DFT results

bond-order (force field) run on Zn4CdTe5 [I-4] finished: volume = 28.6 Å³/atom
r²SCAN run on BiTi2Hf [P2_1/m] finished: volume = 20.4 Å³/atom
r²SCAN run on La2Ru2Zn [Immm] finished: volume = 21.4 Å³/atom
PET-MAD-S 1.6 (machine-learned potential) run on Pd2CuAl [I4/mmm] finished: volume = 13.6 Å³/atom
PBEsol run on Zn3V2O8 [R-3m] finished: volume = 11.0 Å³/atom
SG4 run on Zn3Pd2Ni [P4/mmm] finished: volume = 13.0 Å³/atom
MACE-MPA-0 (machine-learned potential) run on Ti2CuPtAl4 [P4/mmm] finished: volume = 14.9 Å³/atom
r²SCAN run on Zr4C3 [Cmmm] finished: volume = 14.9 Å³/atom